Calculated properties

formula, space group, case, theory, net magnetic moment μ [μB per atom]
ScFe4P2(100) slab, P42/mnm, 10.2-Å-thick slab, PBEsol, 0.5
Mn2ZnC(11-20) slab, R-3m, 4.2-Å-thick slab, HISS, 1.7
Eu2CN2Cl2(100) slab, C2/m, 4.7-Å-thick slab, PBEsol, 2.0
FeCo3, R-3m, "(11-20) surface, 7.4 Å film", PBEsol, 1.9